Simulation summary

PET-OMat-S (machine-learned potential) predicts that VNb3Se10 (P1, #1) has a formation energy of -0.48 eV/atom.

SOGGA gives AlIrS (Pmn21, #31) a formation energy of -0.53 eV/atom.